With optB88-vdW//rev-vdW-DF2, we obtain for the conversion of adsorbed CH3OH to adsorbed CH3O plus adsorbed hydrogen on Ru(0001) covered beforehand by 1.3 DMBD per nm² (1.59 nm² cell, dmbd: 2,3-dimethylbutadiene) (remark: the same calculation in rev-vdW-DF2 missed its lab check on clean surfaces' barriers) an activation barrier from the adsorbed reactant of 0.61 eV and a reverse activation barrier from the separately adsorbed products of 1.11 eV.
With rev-vdW-DF2, we obtain for the band of the Si-H stretch of SiH bonded to three Si (the higher in wavenumber of 2 such; one mode per cell) at the reacting site after the step Si-H* + Hf(NEt2)4 → Si-Hf(NEt2)3* + HNEt2 on (2×1)-reconstructed Si(100) surface with each dimer atom capped by a single H (cell covering 1.2 square nanometres) (remark: the product may have lower forms) a mean length of the stretching bonds of 1.502 Å.